Simulation summary

HfTi3N4 in Cmmm
functional: DFT (r2SCAN)
dimensionless electron–phonon coupling (EPC) strength λ: 0.82
share of the total EPC constant due to the three lowest-frequency phonon branches: 23 %
superconducting transition temperature: 12 K
superconducting critical temperature Tc (anisotropic calculation): 13 K
superconducting transition temperature from the McMillan formula: 13 K
Allen–Dynes Tc: 14 K

HfRh4Zn2In in P4/mmm
functional: DFT (r2SCAN)
dimensionless electron–phonon coupling (EPC) strength λ: 0.09
share of the total EPC constant due to the three lowest-frequency phonon branches: 28 %
superconducting transition temperature: 0.00 K
superconducting critical temperature Tc (anisotropic calculation): 0.00 K
electronic specific heat coefficient γ including electron-phonon enhancement: 3.7 mJ/(K² mol of formula units)
N(EF) for both spins: 0.18 per eV per atom

full-Heusler Ni2HfSn in Fm-3m
functional: PBEsol with spin–orbit coupling
dimensionless electron–phonon coupling (EPC) strength λ: 0.54
share of the total EPC constant due to the three lowest-frequency phonon branches: 64 %
superconducting transition temperature: 1.0 K
superconducting critical temperature Tc (anisotropic calculation): 1.1 K
superconducting transition temperature from the McMillan formula: 1.2 K
Allen–Dynes Tc: 1.2 K

Os in P63/mmc
functional: PBEsol with spin–orbit coupling
dimensionless electron–phonon coupling (EPC) strength λ: 0.40
share of the total EPC constant due to the three lowest-frequency phonon branches: 55 %
superconducting transition temperature: 0.42 K
superconducting critical temperature Tc (anisotropic calculation): 0.45 K
superconducting transition temperature from the McMillan formula: 0.47 K
Allen–Dynes Tc: 0.47 K
experimental value: electron–phonon coupling constant 0.382 (by McMillan's formula, from measured Tc and Debye temperature, Coulomb pseudopotential 0.122, McMillan equation), superconducting temperature 0.66 K (hexagonal)